DFT results

The band of the antisymmetric Si-H stretch of SiH2 bonded to Si (one mode per cell) at the reacting site after the step Si2H6(g) → Si2H5* + H* (at the two atoms of one dimer (bare Si and bare Si)) on Si(001)-2×1 surface without adsorbates (cell covering 2.4 square nanometres) was studied in r2SCAN+rVV10 (remark: the product may have lower forms), where its mean internuclear distance r of the bonds taking part in the stretch equals 1.485 Å and its longitudinal Cartesian force constant between the bonded atoms equals 16.8 eV/Å².